bond scission of adsorbed CH3CHCH2 that gives CH2CHCH2* and H* on iridium (100) by harmonic transition-state theory on RPBE//rev-vdW-DF2 → log10 of the forward rate constant in s⁻¹ (200 °C) 8.5, log10 of the forward rate constant in s⁻¹ (300 °C) 9.2, log10 of the forward rate constant in s⁻¹ (400 °C) 9.6, log10 of the backward rate constant in s⁻¹ (300 °C, per site at unit coverages) 5.5, log10 of the reaction probability per collision from the gas (300 °C) -2.6
reaction Mo(PhEt)2* → Mo(PhEt)* + PhEt* on Mo(110) precovered with 9.1 NH per nm², 1.75 nm² cell, PhEt: ethylbenzene by harmonic transition-state theory on r2SCAN+rVV10//rev-vdW-DF2 (remark: the same calculation in rev-vdW-DF2 missed its lab check on clean surfaces' barriers; the program warned about an electronic state; the layer has a lower arrangement that the search missed; the path may rise further; only an estimate, as no saddle converged; may be too fast, as any rise to the separated fragments isn't counted) → log10 of the forward rate constant in s⁻¹ (200 °C) -1.5, log10 of the forward rate constant in s⁻¹ (300 °C) 1.0, log10 of the forward rate constant in s⁻¹ (400 °C) 2.8
reaction Al(C2H5)(acac)* → Al(acac)* + C2H5* on Al/Cu-terminated θ-CuAl2(101), acac: acetylacetonate by harmonic transition-state theory on rev-vdW-DF2 (remark: this method missed its lab check on barriers) → log10 of the forward rate constant in s⁻¹ (200 °C) 3.5, log10 of the forward rate constant in s⁻¹ (300 °C) 5.1, log10 of the forward rate constant in s⁻¹ (400 °C) 6.3, log10 of the backward rate constant in s⁻¹ (300 °C, per site at unit coverages) 10.1
SiH2Cl2* → SiH2Cl* + Cl* on Ni/Si-terminated NiSi(111) with 2.6 preadsorbed PF3 per nm², slab cell with a surface area of 1.16 nm² by harmonic transition-state theory on r2SCAN+rVV10//rev-vdW-DF2 (remark: the same calculation in rev-vdW-DF2 missed its lab check on clean surfaces' barriers; the saddle is mainly another motion than the bond's breaking) → log10 of the forward rate constant in s⁻¹ (200 °C) 6.2, log10 of the forward rate constant in s⁻¹ (300 °C) 7.2, log10 of the forward rate constant in s⁻¹ (400 °C) 7.9, log10 of the backward rate constant in s⁻¹ (300 °C, per site at unit coverages) -6.3, log10 of the reaction probability per collision from the gas (300 °C, if the layer doesn't block it) -5.6
scission of Si3H8* into SiH3SiH2* and SiH3* on Si-terminated WSi2 (112) in its tetragonal form, precovered with 8.0 Cl atoms per nm², slab cell with a surface area of 1.24 nm² by harmonic transition-state theory on RPBE//rev-vdW-DF2 (remark: the surface itself rearranges; the layer rearranges into a lower form than its reference; the layer has a lower arrangement that the search missed; counts from the reactant's rearranged layer; the top may be too high, as its layer is in a higher form than the reactant's; may include a further rebuilding of the surface; the reactant is unbound in this method, so this means little) → log10 of the forward rate constant in s⁻¹ (200 °C) -26.3, log10 of the forward rate constant in s⁻¹ (300 °C) -19.9, log10 of the forward rate constant in s⁻¹ (400 °C) -15.4
decomposition step of surface-bound cyclic C(CHCH3)CH(O)CHCHCH to cyclic C(CHCH2)CH(O)CHCHCH plus adsorbed H on Rh(100) by harmonic transition-state theory on optB88-vdW//rev-vdW-DF2 (remark: the same calculation in rev-vdW-DF2 missed its lab check on barriers) → log10 of the forward rate constant in s⁻¹ (200 °C) 8.8, log10 of the forward rate constant in s⁻¹ (300 °C) 9.4, log10 of the forward rate constant in s⁻¹ (400 °C) 9.9, log10 of the backward rate constant in s⁻¹ (300 °C, per site at unit coverages) 6.1
AlH2(N(CH3)3)(ads) → AlH2(ads) + N(CH3)3(ads) on RuAl(110) (Al/Ru-terminated) by harmonic transition-state theory on optB88-vdW//rev-vdW-DF2 (remark: the same calculation in rev-vdW-DF2 missed its lab check on barriers) → log10 of the forward rate constant in s⁻¹ (200 °C) -3.2, log10 of the forward rate constant in s⁻¹ (300 °C) -0.4, log10 of the forward rate constant in s⁻¹ (400 °C) 1.5, log10 of the backward rate constant in s⁻¹ (300 °C, per site at unit coverages) 3.2
reaction SiH3CH3* → CH3* + SiH3* on Si-terminated C54-TiSi2(111) precovered with 1.7 C6H6 per nm², slab cell with a surface area of 1.82 nm² by harmonic transition-state theory on optB88-vdW//rev-vdW-DF2 (remark: the same calculation in rev-vdW-DF2 missed its lab check on clean surfaces' barriers; an adsorbed state may be short-lived) → log10 of the forward rate constant in s⁻¹ (200 °C) 3.2, log10 of the forward rate constant in s⁻¹ (300 °C) 4.8, log10 of the forward rate constant in s⁻¹ (400 °C) 5.9